DFT results

r2SCAN predicts that a neutral vacancy on the Mo sublattice (V$_\text{Mo}$) in BaMo$_{6}$Te$_{8}$ (space group No. 148) (30-atom cell) has an average outward displacement of the defect's nearest neighbors of -0.030 Å and a maximum host-atom displacement of 0.262 Å.
HSE06 gives PdSeO$_{3}$ (space group No. 12) (remark: doubtful: differences from other cells or methods may come from unequal k-meshes, smearings or other settings) a hole effective mass (harmonic mean over directions) of 2.569 m_e.
PET-OMat-S (machine-learned potential) predicts that a neutral N interstitial in Sc3GeN2 (space group P63/mmc) (36-atom cell, from the pure elements) has a defect formation enthalpy ΔH$_{f}$ of 0.05 eV.
r2SCAN gives a (11$\bar{2}$0) slab of Ba$_{2}$Pd$_{6}$CuP (space group No. 166) (10.2 Å film) an average nearest-neighbor distance of 2.486 Å, a distance between the top and bottom atomic planes of the slab of 9.213 Å and a min. internuclear distance of 2.260 Å.
LDA predicts that As incorporated on the Ge sublattice (As$_\text{Ge}$) (4-fold site) in Sr$_{2}$AgGa$_{4}$Ge$_{3}$ (space group No. 21) (1 in 9) (remark: doubtful: it includes the strain energy of another functional's geometry) has a ΔE$_{sub}$ of 0.00 eV.
r2SCAN gives a neutral vacancy on the Sb sublattice (V$_\text{Sb}$) in CaCuSb (space group No. 194) (24-atom cell) (remark: doubtful: the average over energy may be far from the value at the Fermi level itself, and can even change the other way) a near-Fermi-level density of states (DOS, window half-width ≈ 0.4 eV) of 0.171 states/eV per atom.
PBEsol predicts that a (100) film of CrRh$_{3}$ (about 8 Å thick) has a cell length a of 3.741 Å, a lattice constant b of 7.465 Å, an average nearest-neighbor distance of 2.541 Å and a thickness t measured between outermost atomic centres of 5.495 Å.
WC predicts that Zn$_{2}$Sn$_{2}$PSb$_{3}$ (space group No. 5) (remark: doubtful: it includes the strain energy of another functional's geometry) has a formation energy of -0.05 eV per atom.
rev-vdW-DF2 gives Ti incorporated on the vanadium sublattice (Ti$_\text{V}$) in VTe$_{2}$ (space group No. 164) (1 in 9) a near-Fermi-level density of states (DOS, window half-width ≈ 0.4 eV) of 0.799 states/eV per atom, a spin polarization P close to the Fermi level of 26.54 %, a net spin magnetic moment per cell of 7.532 μ_B and a largest single-site spin moment (m$_{max}$) of 1.027 μ_B.
HSE03 gives ordered Ta$_{0.5}$Nb$_{0.5}$Zn (space group No. 99) a near-Fermi-level density of states (DOS, window half-width ≈ 0.4 eV) of 0.699 states/eV per atom and an energy relative to the composition-weighted average of TaZn and NbZn in their P4/nmm forms of -1.205 meV/atom.
r2SCAN predicts that a neutral As-on-Pd antisite (As$_\text{Pd}$) (10-fold site) in Ca$_{2}$Pd$_{6}$As$_{3}$ (space group No. 157) (33-atom cell, from the pure elements) has a defect formation enthalpy ΔH$_{f}$ of 0.63 eV.
PET-MAD-S 1.6 (machine-learned potential) predicts that AuCuSn2 (space group R-3) has a Voigt–Reuss–Hill shear modulus of 24.14 GPa, a Young's modulus (Voigt–Reuss–Hill average) of 65.97 GPa, a C$_{11}$ of 107.5 GPa, a C$_{12}$ of 77.27 GPa, a C$_{13}$ of 55.75 GPa and a C$_{33}$ of 149.7 GPa.
r2SCAN+rVV10 gives S substituting for O (site 3 of 4) in Bi2Fe4O9 (space group Pbam) (1 in 18) (remark: not the ground state; doubtful: it includes the strain energy of another functional's geometry) a ΔE$_{sub}$ of 2.41 eV.
MGGAC predicts that the (100) surface of Ca2MgPt2 (space group Immm) (8.6 Å film) (remark: doubtful) has a near-Fermi-level density of states (DOS, window half-width ≈ 0.2 eV) of 0.427 states/eV per atom.
rVV10 gives Zn incorporated on the Ge sublattice (Zn$_\text{Ge}$) (next to 3 Hf and 6 Rh) in HfRhGe (space group No. 157) (1 in 9) a near-Fermi-level density of states (DOS, window half-width ≈ 0.4 eV) of 0.583 states/eV per atom.
r2SCAN gives a (110) slab of Ti$_{4}$Ta$_{2}$C$_{5}$ (space group No. 12) (13.3 Å film) a near-Fermi-level density of states (DOS, window half-width ≈ 0.2 eV) of 0.414 states/eV per atom.